Calculated properties

At the DFT (r2SCAN) level, Mo self-diffusion along the Σ5 (210)[001] symmetric tilt grain boundary in bcc Mo (remark: this method missed its lab check; may depend on the cell's width) shows a Mo self-interstitial formation energy of 2.10 eV.